r2SCAN gives hexagonal NaCl (P6₃/mmc) a shear modulus of 6 GPa and a Young's modulus of 16 GPa. As measured, NaCl (Fm-3m) has a Young's modulus of 40 GPa (polycrystal, hot forged). As measured, NaCl (halite, Fm-3m) has a shear modulus of 14.7 GPa (298 K).
r2SCAN+rVV10 gives tetragonal Ta₃S₂ (I4/mmm) a shear modulus of 64 GPa and a Young's modulus of 151 GPa.
r2SCAN+U+rVV10 predicts that orthorhombic Mn₂SiO₃(OH)₂·H₂O (Pca2₁) has a shear modulus of 32 GPa and a Young's modulus of 86 GPa.
r2SCAN predicts that monoclinic InAl₂As₃ (Cc) has a shear modulus of 39 GPa and a Young's modulus of 99 GPa.
r2SCAN gives rock salt ZrB (Fm3̄m) a shear modulus of 84.9 GPa and a Young's modulus of 217 GPa.
r2SCAN predicts that hexagonal Ag₆ZnAl (P6̄m2) has a shear modulus of 24 GPa and a Young's modulus of 66 GPa.
r2SCAN+U predicts that schafarzikite-type CoAs₂O₄ has a shear modulus of 27 GPa and a Young's modulus of 71 GPa.
r2SCAN predicts that monoclinic BaAl₄O₇ (C2/c) has a shear modulus of 51 GPa and a Young's modulus of 131 GPa.
r2SCAN predicts that L12 MnPt3 (Pm-3m) has a shear modulus of 94 GPa and a Young's modulus of 247 GPa.
r2SCAN predicts that orthorhombic CrRh₆Zn₅ (Cmmm) has a shear modulus of 84 GPa and a Young's modulus of 220 GPa.
r2SCAN+U predicts that orthorhombic MnP₄O₁₂ (Pbcn) has a shear modulus of 19 GPa and a Young's modulus of 46 GPa.
r2SCAN gives cubic Li₅GaF₈ (P4₃32) a shear modulus of 29 GPa and a Young's modulus of 75 GPa.